When the etch step (*O)Si(OH)3 + H2O(g) + H2O(g) → *OH + H2O(g) + Si(OH)4(g) (H2O breaking the last Si-O back bond, with a second H2O as the proton's relay; once the site has reacted with 2 H2O) on α-quartz SiO2(10-10) with 7.6 vicinal silanols per nm² (1.31 nm² supercell) is calculated with rev-vdW-DF2//r2SCAN+rVV10 (remark: r2SCAN+rVV10 missed its lab check on barriers; a better way to the gas may need less; a higher saddle may lie on the way; other bonds change too), the effective barrier (largest energy rise from an earlier to a later state along the pathway, including desorption) is 2.20 eV.

When a F-for-O substitution adjacent to an Y-for-Zr substitution in ordered Hf0.5Zr0.5O2 in Pc, No. 7 (polar orthorhombic phase, Hf and Zr in alternate (001) planes, charge -1, spin 1/2, on the O site with 1 Hf and 2 Zr at a mean 2.11 Å, about C1 symmetry, nucleus: F with 1 Zr at 2.19 Å, 1 Hf at 2.21 Å and 1 Y at 2.34 Å, part of the defect, 2.19 Å from the atom with the most spin) is calculated with PBEsol on HSE06 geometries (remark: this charge is never the stable one), the net unpaired spin inside the atomic Voronoi polyhedron is 0.015 electrons.

We ran r2SCAN-D4/SMD//B3LYP-D4 with 12 explicit outer waters on the aqueous deprotonation with ligand loss [Sr(C2H7O7P2)(H2O)6]⁺ → [Sr(C2H6O7P2)(H2O)5] + H2O + H⁺ (ligand, in any protonation state: 1-hydroxyethane-1,1-diphosphonate) (remark: the same calculation in ωB97M-V/SMD missed its lab check; the method's mean absolute error on like measurements is 2.6 log units) and found that its −log K_a at 25 °C is 1.8.

We ran r2SCAN ΔSCF on r2SCAN+rVV10 geometries on a C atom (bonded to 3 H, and to Ti of the surface) of intact adsorbed CH3 on clean TiN(100) surface (surface concentration Γ = 0.86 nm⁻²) (remark: its lab check passed, but had no case like this; the hole is probably overscreened in this small cell) and found that its C 1s binding energy (referenced to the Fermi level, calibrated to one measured line) is 283.18 eV.